DFT results

Compound; Space group; System; Method; Remark; Result
cubic magnesium oxide (MgO); Fm-3m; F incorporated on the O sublattice neighboring F incorporated on the O sublattice, in its lowest form at each charge; HSE06; not checked against measurements; "formation energy relative to the unstrained crystal at -1.5% hydrostatic volume strain, defect charge 0 252 meV; formation energy relative to the unstrained crystal at +1.5% hydrostatic volume strain, defect charge 0 -251 meV; formation energy relative to the unstrained crystal at -2% biaxial strain in the (001) plane, most stable orientation, defect charge 0 328 meV; formation energy relative to the unstrained crystal at +2% biaxial strain in the (001) plane, most stable orientation, defect charge 0 -563 meV; formation enthalpy change of the defect in charge state 0 with uniaxial loading along [110] to -1% strain, preferred orientation 89 meV; formation enthalpy change of the defect in charge state 0 with uniaxial loading along [110] to +1% strain, preferred orientation -170 meV"
cassiterite (SnO₂); -; Y incorporated on the Sn sublattice, in its lowest form at each charge; HSE06; not checked against measurements; "hydrostatic strain-induced shift in formation energy for charge state q = -1 at ΔV/V = -1.5%, with EF at the valence band maximum 202 meV; hydrostatic strain-induced shift in formation energy for charge state q = -1 at ΔV/V = +1.5%, with EF at the valence band maximum -195 meV; change in defect formation energy at -2% biaxial strain in the (001) plane for charge state -1, with the Fermi level at the VBM 305 meV; change in defect formation energy at +2% biaxial strain in the (001) plane for charge state -1, with the Fermi level at the VBM -253 meV; strain-induced shift in formation energy for charge state q = -1 with EF at the valence band maximum, uniaxial stress along [100], ε = -1% 32 meV; strain-induced shift in formation energy for charge state q = -1 with EF at the valence band maximum, uniaxial stress along [100], ε = +1% -29 meV"